Computed values

a 3-atom Ta cluster on bare θ-TaN(0001), ending in Ta, lowest flat-lying form / GGA-PBEsol / shortest Ta-Ta distance within the cluster: 2.63 Å / shortest distance to a surface Ta atom: 2.67 Å / net Bader charge on the cluster: -0.30 e / net Hirshfeld spin moment on the cluster: 0.0 μB / adhesion energy against the free cluster frozen in this shape (positive if bound): 13.92 eV
Ta4 cluster adsorbed on clean TiN(100), lowest in energy among the flat-lying isomers / r2SCAN+rVV10 (remark: the program warned about an electronic state) / shortest Ta-Ta distance within the cluster: 2.56 Å / shortest distance to a surface N atom: 2.00 Å / net Bader charge on the cluster: 0.74 e / net Hirshfeld spin moment on the cluster: 1.6 μB / adhesion energy against the free cluster frozen in this shape (positive if bound): 11.99 eV
cluster of 2 Ta atoms on Ru(0001), lowest in energy among the flat-lying isomers / r2SCAN+rVV10 / shortest Ta-Ta distance within the cluster: 3.14 Å / shortest distance to a surface Ru atom: 2.34 Å / net Bader charge on the cluster: 1.62 e / net Hirshfeld spin moment on the cluster: 0.0 μB / adhesion energy against the free cluster frozen in this shape (positive if bound): 14.16 eV
Ta_n cluster (n = 6) adsorbed on a 1T-phase HfS2 monolayer, lowest in energy among the flat-lying isomers / r2SCAN+rVV10 / shortest Ta-Ta distance within the cluster: 2.59 Å / shortest distance to a surface S atom: 2.32 Å / net Bader charge on the cluster: 4.05 e / net Hirshfeld spin moment on the cluster: 0.0 μB / adhesion energy against the free cluster frozen in this shape (positive if bound): 14.40 eV
a 4-atom Ta cluster on W(110), lowest flat-lying form / r2SCAN+rVV10 / shortest Ta-Ta distance within the cluster: 2.75 Å / shortest distance to a surface W atom: 2.58 Å / net Bader charge on the cluster: 0.85 e / net Hirshfeld spin moment on the cluster: 0.0 μB / adhesion energy against the free cluster frozen in this shape (positive if bound): 19.68 eV
a 4-atom Ta cluster on α-cristobalite SiO2(101) with 4.9 F per nm², lowest flat-lying form / r2SCAN+rVV10 / shortest Ta-Ta distance within the cluster: 2.34 Å / shortest distance to a surface F atom: 2.13 Å / net Bader charge on the cluster: 1.22 e / net Hirshfeld spin moment on the cluster: 0.0 μB / adhesion energy against the free cluster frozen in this shape (positive if bound): 2.63 eV
Ta_5/h-BN monolayer, lowest in energy among the flat-lying isomers / r2SCAN+rVV10 / shortest Ta-Ta distance within the cluster: 2.46 Å / shortest distance to a surface N atom: 2.17 Å / net Bader charge on the cluster: 1.75 e / net Hirshfeld spin moment on the cluster: 1.0 μB / adhesion energy against the free cluster frozen in this shape (positive if bound): 4.76 eV
cluster of 2 Ta atoms on adsorbate-free Ge(100) in the p(2×2) buckled-dimer reconstruction, most stable isomer identified, with any surface reaction / r2SCAN+rVV10 (remark: may include a change of the surface itself; it reacts with the surface, and a lower structure may well be missing) / shortest Ta-Ta distance within the cluster: 2.87 Å / shortest distance to a surface Ge atom: 2.55 Å / net Bader charge on the cluster: 1.92 e / net Hirshfeld spin moment on the cluster: 0.0 μB / adhesion energy against the free cluster frozen in this shape (positive if bound): 11.56 eV
Ta_3 cluster supported on a WSe2 monolayer, lowest in energy among the flat-lying isomers / r2SCAN+rVV10 / shortest Ta-Ta distance within the cluster: 2.51 Å / shortest distance to a surface Se atom: 2.51 Å / net Bader charge on the cluster: 1.78 e / net Hirshfeld spin moment on the cluster: 0.9 μB / adhesion energy against the free cluster frozen in this shape (positive if bound): 3.51 eV
a 4-atom Ta cluster on bare MgO(100), lowest heaped or upright form / r2SCAN+rVV10 / shortest Ta-Ta distance within the cluster: 2.50 Å / shortest distance to a surface O atom: 2.09 Å / net Bader charge on the cluster: -0.07 e / net Hirshfeld spin moment on the cluster: 3.6 μB / adhesion energy against the free cluster frozen in this shape (positive if bound): 3.63 eV
a 4-atom Ta cluster on Cu(100), lowest flat-lying form / r2SCAN+rVV10 / shortest Ta-Ta distance within the cluster: 2.51 Å / shortest distance to a surface Cu atom: 2.51 Å / net Bader charge on the cluster: 1.40 e / net Hirshfeld spin moment on the cluster: 0.4 μB / adhesion energy against the free cluster frozen in this shape (positive if bound): 11.44 eV
Ta_4 cluster on the clean α-Al2O3(0001) surface, lowest in energy among the flat-lying isomers / r2SCAN+rVV10 (remark: the flat form isn't level) / shortest Ta-Ta distance within the cluster: 2.53 Å / shortest distance to a surface O atom: 2.11 Å / net Bader charge on the cluster: 1.24 e / net Hirshfeld spin moment on the cluster: 0.6 μB / adhesion energy against the free cluster frozen in this shape (positive if bound): 9.10 eV
Ta3 cluster adsorbed on clean TiC(100), lowest in energy among the flat-lying isomers / r2SCAN+rVV10 / shortest Ta-Ta distance within the cluster: 2.64 Å / shortest distance to a surface C atom: 2.07 Å / net Bader charge on the cluster: 2.23 e / net Hirshfeld spin moment on the cluster: 0.2 μB / adhesion energy against the free cluster frozen in this shape (positive if bound): 10.49 eV
Ta_n cluster (n = 3) adsorbed on a 1T-phase PtSe2 monolayer, most stable isomer identified, with any surface reaction / r2SCAN+rVV10 (remark: an atom lies within the surface; it reacts with the surface, and a lower structure may well be missing) / shortest Ta-Ta distance within the cluster: 3.20 Å / shortest distance to a surface Se atom: 2.46 Å / net Bader charge on the cluster: 5.15 e / net Hirshfeld spin moment on the cluster: 0.0 μB / adhesion energy against the free cluster frozen in this shape (positive if bound): 21.11 eV